| compound | symmetry | case | method | result |
|---|---|---|---|---|
| V5MoSi2 | P-4m2 | - | PBEsol+DMFT | highest long-lived on-site d-electron moment in the paramagnetic (PM) phase 0.247 μB; largest instantaneous d-shell moment m_inst 1.865 μB; quasi-particle mass in units of the bare band mass 1.260 |
| RbVCl3 | P63/mmc, hexagonal | on the lattice of CsVCl3 | PBEsol+DMFT | highest long-lived on-site d-electron moment in the paramagnetic (PM) phase 2.951 μB; largest instantaneous d-shell moment m_inst 3.026 μB |